DFT results

TiMnPd₂ (No. 139) by r²SCAN => average imaginary part of the interband relative permittivity (800–2500 nm) 45
HfTiSbAs (No. 164) by r²SCAN => average imaginary part of the interband relative permittivity (800–2500 nm) 34
Ti₅WRh₄ (No. 123) by r²SCAN => average imaginary part of the interband relative permittivity (800–2500 nm) 40
MgZr₂Rh₂ (No. 127) by r²SCAN => average imaginary part of the interband relative permittivity (800–2500 nm) 35
Ta₄RuC₂ (No. 63) by r²SCAN => average imaginary part of the interband relative permittivity (800–2500 nm) 40
LaRh₃Si₂ (No. 191) by r²SCAN => average imaginary part of the interband relative permittivity (800–2500 nm) 29
Ba2InAl7 (P-4m2) by r²SCAN => average imaginary part of the interband relative permittivity (800–2500 nm) 23
CrPdAs (No. 189) by r²SCAN => average imaginary part of the interband relative permittivity (800–2500 nm) 20
Ti₂NbSi₂ (No. 127) by r²SCAN => average imaginary part of the interband relative permittivity (800–2500 nm) 35
SrNiPdSn₂ (No. 119) by r²SCAN => average imaginary part of the interband relative permittivity (800–2500 nm) 17
TaCoPd (No. 63) by r²SCAN => average imaginary part of the interband relative permittivity (800–2500 nm) 27
MgRu₄Sn₃ (No. 139) by r²SCAN => average imaginary part of the interband relative permittivity (800–2500 nm) 5.2
ScPt2Au (I-4m2) by r²SCAN => average imaginary part of the interband relative permittivity (800–2500 nm) 23
YZr₅Ru₆ (No. 65) by r²SCAN => average imaginary part of the interband relative permittivity (800–2500 nm) 25
La₆Pt₂Se₃S (No. 12) by r2SCAN+rVV10 => average imaginary part of the interband relative permittivity (800–2500 nm) 22
Pd₄Ga₃ (No. 148) by r²SCAN => average imaginary part of the interband relative permittivity (800–2500 nm) 49
WCr5 (Cmmm) by r²SCAN => average imaginary part of the interband relative permittivity (800–2500 nm) 16
Ca₂MgNi₃As₄ (No. 115) by r²SCAN => average imaginary part of the interband relative permittivity (800–2500 nm) 28
Zr2NiSi3 (Fmmm) by r²SCAN => average imaginary part of the interband relative permittivity (800–2500 nm) 36
Zr2CuAs3 (P-4m2) by r²SCAN => average imaginary part of the interband relative permittivity (800–2500 nm) 26
YCo₂Al₅ (No. 71) by r²SCAN => average imaginary part of the interband relative permittivity (800–2500 nm) 33
FePdAu (No. 107) by r²SCAN => average imaginary part of the interband relative permittivity (800–2500 nm) 37
Sc4CuAu2Ga (R-3m) by r²SCAN => average imaginary part of the interband relative permittivity (800–2500 nm) 13
Y₅Rh₄Ga (No. 123) by r²SCAN => average imaginary part of the interband relative permittivity (800–2500 nm) 38
Sc₅Pd₄Ge₆ (No. 71) by r²SCAN => average imaginary part of the interband relative permittivity (800–2500 nm) 23
Zr₂CBi (No. 160) by r²SCAN => average imaginary part of the interband relative permittivity (800–2500 nm) 31
YCrAl5 (P4/mmm) by r²SCAN => average imaginary part of the interband relative permittivity (800–2500 nm) 21
B11 ZrAg by r²SCAN => average imaginary part of the interband relative permittivity (800–2500 nm) 18
NbMnB (No. 189) by r²SCAN => average imaginary part of the interband relative permittivity (800–2500 nm) 24
BaPd₅In₂ (No. 71) by r²SCAN => average imaginary part of the interband relative permittivity (800–2500 nm) 30
TbNi₂P₂ (No. 139) by r²SCAN => average imaginary part of the interband relative permittivity (800–2500 nm) 26
CaLaPdZn (Amm2) by r²SCAN => average imaginary part of the interband relative permittivity (800–2500 nm) 47